Formula & Case & Functional & Remark & Quadrupole coupling constant C_Q of ¹¹⁵In [MHz] \\
\hline
a-InGaZnO4 at a low density of 5.53 g/cm³ & In atom (bonded to 6 O at 2.06 to 2.43 Å), defect-free, melt-quenched sample 3 & LAK on r2SCAN geometries & such values missed their lab check, which had only other elements; a learned potential made the glass & -198 \\